copper germanium sulfide [Imm2], uniaxial strain ε = -1.5% along [010] / HSE06 / frequency of the lowest Γ-point optical mode (negative values denote imaginary frequencies): 68.67 cm^-1